First-principles data

According to r²SCAN, Al5P4Sb in R3m has a V/N of 22.1 Å^3/atom.